Q: What does r2SCAN+rVV10 give for Ba2SrSnO (space group Imma)?
A: The sunlight absorbed by an opaque piece is 63 %, the daylight through a 10 nm film is 40 %, the width of hyperbolic range is 0.00 eV and the mean interband ε2 from 800 to 2500 nm is 9.8.